First-principles data

Compound & Symmetry & Functional & Remark & net magnetization [Bohr magnetons per atom] \\
\hline
cooperite (platinous sulfide) & - & HSE06+D3 & - & 0.00 \\
LaOs2O6 & P21/m & DFT (r2SCAN) & - & 0.00 \\
niobium trisulphide & P2$_{1}$/m & r2SCAN+rVV10 & - & 0.00 \\
Pu2PTe & R-3m & DFT-PBE & - & 2.73 \\
RuTlO$_{4}$ & C2/c & DFT (r2SCAN) & - & 0.00 \\
SnTi$_{2}$S$_{5}$ & C2/m & r2SCAN+rVV10 & - & 0.00 \\
Nb3N5 & Pnma & DFT (r2SCAN) & - & 0.00 \\
FeMgO$_{2}$ & I4$_{1}$/amd & PBE+U & - & 0.00 \\
TmScO3 & Pnma & DFT-PBE & 4f moments left out & 0.00 \\
MnCuNaSe$_{2}$ & P2$_{1}$/m & DFT (r2SCAN) & - & 0.00 \\
AgSbS2 & Fd-3m & hybrid DFT (HSE06) & - & 0.00 \\
Ni$_{2}$BaF$_{6}$ & Fm$\bar{3}$m & r2SCAN+U & - & 0.00 \\
Rb2MnPtF6 & I4/mmm & r2SCAN+U & - & 0.00 \\
CoBa$_{2}$TeO$_{6}$ & I4/mmm & DFT (r2SCAN) & - & 0.00 \\
CaYIr4B4 & F222 & DFT (r2SCAN) & - & 0.00 \\
WTa$_{2}$O$_{8}$ & Pmma & r2SCANh & - & 0.00 \\
InZn$_{2}$LiSe$_{4}$ & I$\bar{4}$ & DFT (r2SCAN) & - & 0.00 \\
IrXeF$_{7}$ & P1 & r2SCAN+D4 & the magnetic order is undecided & 0.22 \\
Ta$_{2}$TeSe$_{3}$ & P3m1 & rev-vdW-DF2 & - & 0.00 \\
lithium metagermanate & P2$_{1}$/c & DFT-PBEsol & - & 0.00 \\
VUSe$_{3}$ & Pnma & DFT (r2SCAN) & - & 1.00 \\
In$_{4}$Rh$_{4}$La & P4/nmm & DFT (r2SCAN) & - & 0.00 \\
NiZnAc$_{2}$O$_{5}$ & Ima2 & r2SCAN+U & - & 0.00 \\
HgAgRbTe$_{2}$ & I$\bar{4}$m2 & DFT (r2SCAN) & - & 0.00 \\
Nb4CoP & P4/mcc & DFT-PBE & - & 0.00 \\
Be$_{3}$MgH$_{8}$ & P$\bar{4}$ & DFT (r2SCAN) & - & 0.00 \\
Ta$_{3}$LuB$_{6}$ & Amm2 & DFT-PBE & - & 0.00 \\
Ce2Ir6Ge & R-3m & DFT-PBE & - & 0.00 \\
Pt$_{3}$K$_{2}$ & P6$_{3}$/mmc & r2SCAN+rVV10 & - & 0.00 \\
Mn$_{2}$ZnLiTe$_{4}$ & I$\bar{4}$ & DFT-PBE & - & 1.12 \\
high-temperature monoclinic bismuth orthophosphate & - & hybrid DFT (HSE06) & - & 0.00 \\
Cs2K4Fe2O5 & C2/m & DFT-PBE & - & 0.00 \\